Formula	Functional	Remark	Total dielectric constant (electronic + ionic)
Ge47Se37S16 glass	DFT-r2SCAN	a learned potential made the glass	17.460